First-principles data

PBEsol run on TaZn2 in Fd-3m finished: density of states within about 0.2 eV of the Fermi level = 0.382 states/eV per atom
PBE run on MoNbTe4, nanosheet, fixed MoReTe4 cell finished: density of states within about 0.2 eV of the Fermi level = 0.786 states/eV per atom